Calculated properties

Compound  Functional  W_sep [J m-2]  Shortest film–substrate distance [Å]  Interface dipole [eV]
CdSiAs2 (110)/CdTe (110)  r²SCAN+rVV10  0.463  2.57  0.0929